{"formula": "near-interface Si_C defect in SiO2/4H-SiC(11-20)", "case": "distance to interface 1: 0.5 Å, within 4H-SiC, site coordination: 4 Si", "xc": "HSE06 hybrid DFT", "remark": "one site in one model; a metastable level; includes a wider rearrangement of the stack; involves a charge that breaks a bond of the interface's own; this method missed its lab check", "vertical -1-to--2 level measured from the valence band maximum of 4H-SiC [eV]": 3.39, "reorganisation energy released in charge state -2 after vertical charge transition from -1 [eV]": 0.55, "vertical -2-to--1 level measured from the valence band maximum of 4H-SiC [eV]": 2.18, "reorganisation energy released in charge state -1 after vertical charge transition from -2 [eV]": 0.65, "total mass-weighted displacement, -1/-2 [amu^½ Å]": 2.0}